DFT results

Formula & Symmetry & Method & Hole effective mass (harmonic mean over directions) [mₑ] & Hill shear modulus [GPa] & Young's modulus (Voigt–Reuss–Hill average) [GPa] & VRH Poisson's ratio & Theoretical Vickers hardness (H_v, empirical model) [GPa] \\
\hline
indium aluminum arsenide InAl₅As₆ & C2 & DFT (PBEsol) & 0.210 & 37.07 & 94.38 & 0.273 & 5.597 \\